DFT results

According to r²SCAN, Zr4MgSn (I422) has an average volume per atom of 22.7 Å³ per atom.
At the GGA-PBEsol level, Ni₄RhFe (No. 38) shows an average DOS within approximately ±0.2 eV of the Fermi level of 0.993 states/eV per atom, a spin polarization P close to the Fermi level of -53.17 %, a Voigt–Reuss–Hill shear modulus of 93.47 GPa, an E_Hill of 247.1 GPa, a maximum site-projected spin moment of 2.837 μB and a ν_VRH of 0.322.